DFT results

1. Ta4SnC2As [P-6m2]: r2SCAN compression modulus 204 GPa
2. TmPt2Sn [P63/mmc]: r2SCAN compression modulus 149 GPa
3. Zn2Sn2Sb3P [C2]: r2SCAN+rVV10 compression modulus 55 GPa
4. NiAs-type AlAs [P63/mmc]: r2SCAN compression modulus 93 GPa; vs expt.: bulk modulus 73 GPa (NiAs type, high-pressure phase, extrapolated to zero pressure, EDXD)
5. MnNbO4 [Pm]: r2SCAN+U compression modulus 104 GPa
6. V3AlB4 [Pmmm]: r2SCAN compression modulus 233 GPa
7. SrAgMnTe3 [P21/m]: r2SCAN+rVV10 compression modulus 37 GPa
8. Ti3Al2O [P4132]: r2SCAN compression modulus 158 GPa
9. RhPt2Al3 [P4/mmm]: r2SCAN compression modulus 207 GPa
10. Sr3Pd [Cmcm]: r2SCAN+rVV10 compression modulus 20 GPa
11. monoclinic RbH2PO4 [P21/c]: r2SCAN compression modulus 26 GPa
12. SrPd(PO4)2 [P-3]: r2SCAN compression modulus 68 GPa
13. BaCaNiZn [R3m]: r2SCAN+rVV10 compression modulus 26 GPa
14. EuHCl [P4/nmm]: r2SCAN compression modulus 46 GPa
15. Na2Zn(SeO4)2·2H2O [P-1]: r2SCAN compression modulus 49 GPa
16. CaCoB [P4/nmm]: r2SCAN+rVV10 compression modulus 63 GPa
17. CsPrS2 [P63/mmc]: r2SCAN+rVV10 compression modulus 43 GPa
18. C7H11NO8Sr [P-1]: r2SCAN+rVV10 compression modulus 32 GPa
19. Ca2HfZrSb4 [P2/m]: r2SCAN+rVV10 compression modulus 61 GPa
20. Sc3Mg2Al [P4/mmm]: r2SCAN compression modulus 60 GPa
21. Li2Pr2Ge3 [Cmcm]: r2SCAN compression modulus 65 GPa
22. Ca2AuGa [Amm2]: r2SCAN compression modulus 42 GPa
23. Cu5AlP [P4/mmm]: r2SCAN compression modulus 139 GPa
24. LaAu2Ge2 [I4/mmm]: r2SCAN compression modulus 100 GPa